Computed values

Mg2SSe (R-3m), neutral Mg vacancy, 28-atom cell; PBE; average outward breathing displacement of the defect's nearest neighbours: 0.076 angstrom; maximum displacement of a host atom from its unrelaxed position: 0.135 angstrom
O1 Pa1 S1 (F4̄3m, #216); PBEsol; average volume per atom: 17.7 Å3/atom
Cd2 S1 Se1 (P3m1, #156), neutral vacancy on the Cd sublattice (VCd) (site 2 of 6), 36-site supercell; PBEsol; average outward breathing displacement of the defect's nearest neighbours: -0.101 angstrom; maximum displacement of a host atom from its unrelaxed position: 0.334 angstrom
C1 Si1 Sn2 (R3m, #160); PBE (remark: doubtful: it includes the strain energy of another functional's geometry); formation energy per atom: 0.58 eV/atom
Cd1 Li1 (R3̄m, #166); PBEsol; average DOS within approximately ±0.4 eV of the Fermi level: 0.354 states/eV per atom
(112̄0) Cd1 P2 Sn1 surface (P3m1, #156), 6.2 Å thick film; WC; VBM depth below vacuum: 5.25 eV
Al2 Cd1 Hf1 O6 (P3̄m1, #164); MACE-MPA-0 (machine-learned potential) (remark: without LO-TO splitting); maximum zone-center phonon frequency (no LO-TO splitting): 860 cm-1
In3 Y1, (111) slab, thickness ~11 Å, Tl replacing the outermost In atoms; PBE; work function φ: 3.81 eV
delta-GaSe (P63mc), sheet, 1 layer; LDA; EA: 3.94 eV [measured: GaSe (phase not stated): electron affinity 3.35 eV]
Al2 As2 In1 Sb1 (P3m1, #156); PET-OMat-S (machine-learned potential); bulk elastic modulus: 52 GPa
As2 Ba1 Ca2 (Cmc2₁, #36); SevenNet-l3i5 (machine-learned potential); formation energy per atom: -1.16 eV/atom
rhombohedral BaTiO₃ (R3m, #160), Sn substituting for Ti (SnTi), -3% biaxial strain in the (0001) plane, 1/7 doping; PBEsol; unit-cell edge length a: 5.488 angstrom; unit-cell edge length c: 7.052 angstrom; mean distance between the dopant and its 6 nearest neighbours: 2.044 angstrom; change in average atomic volume: 0.655 %
Ba1 S3 Ta1 (P6₃/mmc, #194); PBEsol (remark: doubtful); average DOS within approximately ±0.4 eV of the Fermi level: 0.259 states/eV per atom
TeSe (C2); LDA; calculated electronic band gap: 0.00 eV [measured: Se0.5Te0.5 (alloy, P3121): optical gap 0.75 eV (approximate, nominal composition, optical absorption)]
Ag1 Cu1 In4 (I422, #97); SevenNet-0 (machine-learned potential); average volume per atom: 22.0 Å3/atom
As1 I1 Mg2 (P3m1, #156), neutral vacancy on the As sublattice (VAs), 36-site supercell; PBEsol; average outward breathing displacement of the defect's nearest neighbours: -0.074 angstrom; maximum displacement of a host atom from its unrelaxed position: 0.423 angstrom